Computed values

compound  theory  remark  binding energy at the most stable site (relative to the free atom, positive if bound) [eV]  energy relative to ½ H2 (at its deepest site) [eV]
isolated H atom on unsupported monolayer WS₂ (1H phase) with one upper-surface S vacancy  rev-vdW-DF2 on r2SCAN+rVV10 geometries  barely checked against measurements  2.48  -0.060